DFT results

1. MoCl4(ads) → MoCl3(ads) + Cl(ads) on Si-terminated tetragonal MoSi2(112): RPBE//rev-vdW-DF2 (remark: the barrier may be too low, as DFT didn't follow the whole path; it probably has a faster way to split; the top lies below the separated reactants or products) transition-state energy relative to the adsorbed reactant -0.06 eV, apparent activation energy relative to the gas-phase reactant -1.21 eV
2. surface reaction CH3C(CH)NH2_ads → CH3C(C)NH2_ads + H_ads on single-crystal Rh(111): RPBE//rev-vdW-DF2 transition-state energy relative to the adsorbed reactant 0.45 eV
3. CH3CCHN(CH3)CH3(ads) → CH3CCN(CH3)CH3(ads) + H(ads) on NiAl(110) with mixed Al/Ni termination: rev-vdW-DF2 (remark: this method missed its lab check) transition-state energy relative to the adsorbed reactant 0.69 eV
4. the reaction CH3CNHCH3* → CH3CNHCH2* + H* on Ni-terminated δ-Ni2Si(100) (axes b < a < c): optB88-vdW//rev-vdW-DF2 (remark: the same calculation in rev-vdW-DF2 missed its lab check) transition-state energy relative to the adsorbed reactant 0.81 eV
5. the reaction Mo((CH3)3CN)2(N(CH3)2)2* → Mo(CH3C(CH2)(CH3)N)((CH3)3CN)(N(CH3)2)2* + H* on Mo(110): optB88-vdW//rev-vdW-DF2 (remark: the same calculation in rev-vdW-DF2 missed its lab check) transition-state energy relative to the adsorbed reactant 0.86 eV, apparent activation energy relative to the gas-phase reactant -3.82 eV
6. surface reaction Ta(CO)4_ads → Ta(CO)3_ads + CO_ads on Al3Ta(110), Al termination: r²SCAN+rVV10//rev-vdW-DF2 (remark: the same calculation in rev-vdW-DF2 missed its lab check) transition-state energy relative to the adsorbed reactant 0.59 eV
7. reaction cyclo[C(CH3)(O)CHCHCHCH]* → (MeCp)* + O* on Ir(211): optB88-vdW//rev-vdW-DF2 (remark: the same calculation in rev-vdW-DF2 missed its lab check) transition-state energy relative to the adsorbed reactant 1.07 eV
8. the reaction CH3OH* → CH2OH* + H* on N-terminated ε-TaN(10-11): optB88-vdW//rev-vdW-DF2 (remark: the same calculation in rev-vdW-DF2 missed its lab check) transition-state energy relative to the adsorbed reactant 0.88 eV, apparent activation energy relative to the gas-phase reactant -0.66 eV
9. the reaction CH2C(CH2)N* → CH2C(CH)N* + H* on Al-terminated θ-CuAl2(001): rev-vdW-DF2 (remark: this method missed its lab check; the surface itself rearranges) transition-state energy relative to the adsorbed reactant 1.97 eV
10. the reaction cyclo[CH(O)CHCHCHCHCH]* → cyclo[CCHCH(O)CHCHCH]* + H* on Ru(0001): RPBE//rev-vdW-DF2 transition-state energy relative to the adsorbed reactant 0.92 eV
11. elementary step *SiH → *H + *Si on Ni(111): RPBE//rev-vdW-DF2 (remark: the saddle is mainly another motion than the bond's breaking) transition-state energy relative to the adsorbed reactant 0.62 eV
12. reaction W((CH3)3CN)2(CH3NCH2)(N(CH3)2)* → W((CH3)3CN)2(N(CH3)2)* + CH3NCH2* on W(110): RPBE//rev-vdW-DF2 (remark: the barrier may be too low, as DFT didn't follow the whole path; an earlier saddle may be higher) transition-state energy relative to the adsorbed reactant 0.20 eV
13. reaction Co(iPr-amd)* → Co* + iPr-amd* on Co/Si-terminated CoSi2(110), iPr-amd: N,N'-diisopropylacetamidinate: r²SCAN+rVV10//rev-vdW-DF2 (remark: the same calculation in rev-vdW-DF2 missed its lab check) transition-state energy relative to the adsorbed reactant 0.37 eV
14. reaction N2* → 2 N* on Co/Si-terminated CoSi(100) precovered with 15.4 Si per nm², 1.17 nm² cell: rev-vdW-DF2 (remark: this method missed its lab check on clean surfaces' barriers; the surface itself rearranges) transition-state energy relative to the adsorbed reactant 0.76 eV, activation barrier for the back reaction starting from separately adsorbed products 3.34 eV, apparent activation energy relative to the gas-phase reactant 0.63 eV
15. elementary step TiNF2* → TiF2* + N* over the TiN(100) facet terminated by both nitrogen and titanium: r²SCAN+rVV10//rev-vdW-DF2 (remark: the same calculation in rev-vdW-DF2 missed its lab check) transition-state energy relative to the adsorbed reactant 2.94 eV
16. the reaction Mo(N(CH3)2)3(NH2)* → Mo(HN(CH3)2)(N(CH3)2)2(NH)* on Mo/N-terminated β-Mo2N(001): r²SCAN+rVV10//rev-vdW-DF2 (remark: the same calculation in rev-vdW-DF2 missed its lab check; may include the slab's own magnetism) transition-state energy relative to the adsorbed reactant 1.15 eV